First-principles data

With DFT-PBE, we obtain for hexagonal tungsten(VI) sulfide (space group P6/mmm) a volume of 27.8 Å³/atom.
With hybrid DFT (HSE06), we obtain for monoclinic Hf1 O6 Ti2 (space group C2) a theoretical min. direct gap of 5.598 eV.